| compound | system | theory | remark | result |
|---|---|---|---|---|
| clean W(110) | reaction [C4H10O3P]H* + MoF6 → [C4H10O3P]MoF5* + HF at a full inhibitor layer of butylphosphonic acid (bound by BuPO3H2 → PC4H10O3* + ½ H2; 5.4 per nm²), lateral cell area 1.48 nm², under 10 Pa of gas | transition-state theory on rev-vdW-DF2//r2SCAN+rVV10 | not checked against measurements; an unconfirmed saddle; each molecule is taken to wait as the bound ion; its electronic state is in doubt; with estimated vibrations | log10 of the reaction probability per impingement at T = 400 °C -0.7 |
| amorphous HfO2 with 6.7 OH per nm² | reaction C3H7O* + H2O → iPrOH + OH* at a full inhibitor layer of isopropanol (bound by iPrOH + OH* → C3H7O* + H2O; 5.0 per nm²), 1.19 nm² cell | r2SCAN+rVV10 | one patch of a glass that a learned potential made; other bonds change too; the product isn't quite the equation's | length of the O-Hf bond created by the reaction, measured in the product 2.18 Å |
| a-SiO2 (4.1 OH/nm²) | reaction O-H* + Y(MeCp)3 → O-Y(MeCp)2* + MeCpH (Y(MeCp)3 = tris(methylcyclopentadienyl)yttrium), slab cell with a surface area of 1.45 nm² | r2SCAN+rVV10 | not checked against measurements; one patch of a glass that a learned potential made; the slab has a lower form | energy change of reaction from isolated reactants to adsorbed products -1.69 eV; overall reaction energy, separated reactants to separated products -0.75 eV; net reaction energy with reactants and products at infinite separation and the surface annealed -1.30 eV; E_des of the gaseous product 0.94 eV |
| TiN(111), with a full layer of O in the places of the next N, and H on one O in three, carrying the product of Ru(chd)(CO)3 → Ru(chd)(CO)2* + CO | H2 adsorbed, slab cell with a surface area of 0.93 nm² | transition-state theory on rev-vdW-DF2//r2SCAN+rVV10 | not checked against measurements | Arrhenius activation energy E_a,des for desorption of the intact molecule, T = 250 °C 0.03 eV; log10 of the molecular desorption rate constant in s⁻¹ at 150 °C 12.6; log10 of the molecular desorption rate constant in s⁻¹ at 250 °C 12.7; log10 of the molecular desorption rate constant in s⁻¹ at 350 °C 12.7; log10 of the molecular desorption rate constant in s⁻¹ at 450 °C 12.7 |
| clean Ru(0001) | reaction C6H18NSi2* → CH2* + C5H16NSi2* at a full inhibitor layer of hexamethyldisilazane (bound by SiMe3(NHSiMe3) → Si2C6H18N* + ½ H2; 1.9 per nm²), slab cell with a surface area of 1.57 nm² | optB88-vdW//r2SCAN+rVV10 | r2SCAN+rVV10 missed its lab check on layers' densities and losses; the products may lie far above their lowest places | E_rxn, adsorbed final state -0.18 eV |